{"compound": "Al₃Zn₂NiY₃(101̄0) surface", "space_group": "P6̄2m", "system": "thickness t = 18.0 Å", "method": "optB86b-vdW", "remark": "doubtful: it includes the strain energy of another functional's geometry", "E_surf [J/m²]": 1.48}
{"compound": "barium carbide(010) surface", "space_group": "C2/c", "system": "thickness t = 7.1 Å", "method": "optB88-vdW", "remark": "doubtful: it includes the strain energy of another functional's geometry", "E_surf [J/m²]": 0.82}